{"formula": "Ag(111) on TaB(111)", "xc": "r2SCAN+rVV10", "work of separation W_sep [J m-2]": 2.47, "work of adhesion (capped at twice the metal surface energy) [J m-2]": 2.47, "equilibrium wetting angle θeq [degrees]": 6, "separation between the metal and substrate slabs [angstrom]": 2.19}